clean Pt(111) surface, Cl atom (in Cl3Si; bonded to Si; one of 3 alike) of the adsorbed product of the step SiCl4 → SiCl3* + Cl*, coverage = 0.94/nm2 by RPBE ΔSCF on r2SCAN+rVV10 geometries (remark: not checked against measurements; the program warned about the relaxation's electronic state; the product may have lower forms) → Cl 2p3/2 BE shift (after adding the work function of the surface without adsorbates, reference: Cl attached to Si in SiCl4 vapor) -2.36 eV
a-SiO2 functionalized with OH at 4.1 groups/nm², Cl atom (in Cl2Sn; bonded to Sn; one of 2 alike) of the adsorbed product of the step O-H* + O-SnCl3* → (O)2SnCl2* + HCl (earlier: SnCl4 binds at O-H and loses Cl as HCl), coverage = 0.69/nm2 by r2SCAN ΔSCF on r2SCAN+rVV10 geometries (remark: not checked against measurements; one small patch, and a learned potential made the glass; the surface is metastable, as it has a lower form; the product may have lower forms) → ΔBE(Cl 2p3/2) vs. Cl bonded to Sn in SnCl4(g) -0.63 eV, ΔBE_initial(Cl 2p3/2) vs. Cl bonded to Sn in SnCl4(g) 0.05 eV, electronic relaxation part of the chlorine 2p3/2 XPS shift, referenced to Cl attached to Sn in SnCl4 vapour -0.68 eV